First-principles data

[WC] YScAu2Ge2 (P3m1): density of states within about 0.2 eV of the Fermi level = 0.293 states/eV per atom
[r2SCAN+SOC] Ba2PtZn (Amm2), on the lattice of Sr2PtZn: density of states within about 0.2 eV of the Fermi level = 0.772 states/eV per atom, mean Fermi velocity = 3.404 10⁵ m/s
[r2SCAN+rVV10] TaMoCoPt (Pmmm): density of states within about 0.2 eV of the Fermi level = 0.506 states/eV per atom, mean Fermi velocity = 5.603 10⁵ m/s
[DFT-HSE06] GaAl4N2Sb3 (I-4m2) (remark: doubtful: it relaxed to a cell whose proportions differ from the given one's by over 8%): density of states within about 0.2 eV of the Fermi level = 0.203 states/eV per atom
[DFT-HSE06] Pt3In2Cu (P-3m1), on the lattice of Pt3Ag2Cu: density of states within about 0.2 eV of the Fermi level = 0.433 states/eV per atom
[vdW-DF3-opt1] ScIrCoGa (F-43m): density of states within about 0.2 eV of the Fermi level = 0.268 states/eV per atom, mean Fermi velocity = 3.184 10⁵ m/s
[DFT-r2SCAN] Cs2NaCdF6 (Fm-3m), +3.6% biaxial strain in the (001) plane, other dimensions held: density of states within about 0.2 eV of the Fermi level = 0.890 states/eV per atom, energy relative to the unstrained cell = 11.48 meV/atom, mean in-plane stress, positive in tension = 2.564 GPa
[PBEsol+U] Pb2MgCrO6 (I4/m): density of states within about 0.2 eV of the Fermi level = 0.111 states/eV per atom
[WC] Ti2PtIn (P4/mmm): density of states within about 0.2 eV of the Fermi level = 1.108 states/eV per atom, mean Fermi velocity = 3.444 10⁵ m/s
[DFT-HSE06] Sn3Pb3Si2 (P3m1), +1% biaxial strain in the (0001) plane: density of states within about 0.2 eV of the Fermi level = 0.130 states/eV per atom, energy relative to the unstrained cell = 1.944 meV/atom, mean in-plane stress, positive in tension = 0.930 GPa
[DFT-PBEsol] Au5Ag (Cmmm), -0.5% uniaxial strain along [010]: density of states within about 0.2 eV of the Fermi level = 0.282 states/eV per atom, energy relative to the unstrained cell = 0.119 meV/atom, uniaxial stress, positive in tension = -0.262 GPa
[HSE06+D3(BJ)] Ti3Se4Te2 (P3m1), on the lattice of Hf3Se4Te2: density of states within about 0.2 eV of the Fermi level = 0.192 states/eV per atom
[DFT-HSE06] anti-ThCr2Si2-type Gd2BiO2, +2% biaxial strain in the (001) plane, other dimensions held: density of states within about 0.2 eV of the Fermi level = 0.112 states/eV per atom, spin polarisation near the Fermi level = -1.71 %, largest spin moment on one atom = 6.939 μB, energy relative to the unstrained cell = 10.10 meV/atom, mean in-plane stress, positive in tension = 3.692 GPa
[WC] RhCu3 (Pmmm), on the lattice of AuCu3: density of states within about 0.2 eV of the Fermi level = 0.961 states/eV per atom, mean Fermi velocity = 2.942 10⁵ m/s, spin polarisation near the Fermi level = -14.42 %, largest spin moment on one atom = 0.286 μB
[OFR2] Ru5Ni (P-6m2): density of states within about 0.2 eV of the Fermi level = 0.963 states/eV per atom
[DFT-PBEsol] Pb5C4Ge (I-4m2): density of states within about 0.2 eV of the Fermi level = 0.147 states/eV per atom